According to PBEsol, a TiO₂/SnO₂ superlattice (rutile phase, (110) stacking) (1 and 3 cation planes in turn, stress-free) (remark: not checked against measurements) has an energy relative to 0.25 rutile TiO2 + 0.75 rutile SnO2 of 61.4 meV per formula unit.
At the LDA level, a TiO₂/SnO₂ superlattice (rutile phase, (100) stacking) (1 and 3 cation planes in turn, stress-free) (remark: not checked against measurements) shows an energy relative to 0.25 rutile TiO2 + 0.75 rutile SnO2 of 49.0 meV per formula unit.